Computed values

t-HfO2 (101) slab in vacuum (P42/nmc, 6 cation layers), indexed on a 3.6 × 3.6 × 5.2 Å cell, with 2 H2O taken up on each face, doped with 1 La for Hf and 1 interstitial H per 45 Å² cell, dopants in the outermost cation layer at the face with the lower vacuum level before doping by PBEsol on r²SCAN+rVV10 geometries (remark: not checked against measurements; includes the doped film's leaving its phase) → solution energy (taking up hexagonal La2O3 and H2O and giving off monoclinic HfO2) -1.692 eV per La